Zr3SeS2H3Cl3 (Cm, no. 8) by r2SCAN+D3(BJ) → avg. distance from S to its 6 NNs 2.599 Å, avg. distance from Se to its 6 NNs 2.706 Å
Sr2BaBN3 (P4/mmm, no. 123) by WC → atomic volume 18.7 Å³ per atom
ZrNi2Cu3 (P6/mmm, no. 191) by LDA → atomic volume 12.5 Å³ per atom
Ag2HgSiSe3Te (Cm), +1.5% biaxial strain in the (001) plane, other dimensions held by PET-OMat-S (machine-learned potential) (remark: without LO-TO splitting) → highest optical phonon frequency at Γ 359 cm⁻¹